Computed values

Q: What does r2SCAN+rVV10 give for Nb2S11SeTa2 in Pm?
A: The onset energy of strong light absorption (abs. coeff. 10/μm) is 1.333 eV, the R at 589 nm is 42.37 %, the real refractive index (589 nm) is 4.413, the 589 nm extinction coefficient is 1.153, the real refractive index (193 nm) is 1.764 and the 193 nm extinction coefficient is 2.257.

Task: estimate the PBEsol0 result for As3Be2NSi2 in C2.
Answer: onset energy of strong light absorption (abs. coeff. 10/μm) 3.435 eV, R at 589 nm 26.59 %, real refractive index (589 nm) 3.129, 589 nm extinction coefficient 0.002, real refractive index (193 nm) 2.797 and 193 nm extinction coefficient 2.738